Computed values

When VNaK2O8 (I-42m) is calculated with DD-RSH-CAM, the calculated minimum direct energy gap is 6.278 eV.